DFT results

Ni7 Pt3 (space group Pmm2) / HSE06 (remark: doubtful: it includes the strain energy of another functional's geometry) / E_form -0.17 eV atom⁻¹; vs measured: Pt0.3Ni0.7 (alloy, Fm-3m): formation enthalpy = -7.811 kJ/mol (298 K, solid solution, from solid Pt and Ni)